Simulation summary

| crystal | symmetry | functional | density of electronic states g(E) within roughly 0.4 eV on either side of the Fermi level [states/eV per atom] | largest normal-mode wavenumber at the simulation cell's Brillouin-zone center [cm^-1] |
|---|---|---|---|---|
| Sc3ZnIn2 | #123 | HSE | 0.453 | 257.9 |